First-principles data

Calculations on Bi2PtI2 [I4/m] with r2SCAN+rVV10 yield an E_form of -0.13 eV/atom.

Calculations on Fe₂GeNi₃O₈ [R3̄m] with DFT-r2SCAN yield an E_form of -1.54 eV/atom.

Calculations on Ca₂O₆ReTi [P2₁/c] with DFT-r2SCAN yield an E_form of -2.88 eV/atom.

Calculations on B₃NTa₅ [Cmcm] with DFT-r2SCAN yield an E_form of -0.86 eV/atom.

With DFT-HSE06, we obtain for CuNaSe [F4̄3m] an E_form of -0.60 eV/atom.

With r2SCAN+rVV10, we obtain for NaPbBiTe3 [Cm] an E_form of -0.57 eV/atom.

With DFT-r2SCAN, we obtain for Li₂O₃Pd₂ [P1̄] an E_form of -1.16 eV/atom.

With DFT-r2SCAN, we obtain for BaFeO₃ [I4/mmm] an E_form of -2.21 eV/atom.

With DFT-r2SCAN, we obtain for Li8Cr2O9 [P-1] an E_form of -2.12 eV/atom.

Calculations on BaCaCs₂Sb₂ [P4/nmm] with r2SCAN+rVV10 yield an E_form of -0.99 eV/atom.

Calculations on FeIK₂O₆ [R3] with DFT-r2SCAN yield an E_form of -1.24 eV/atom.

With DFT-HSE06, we obtain for perovskite F₃PdRb an E_form of -2.04 eV/atom.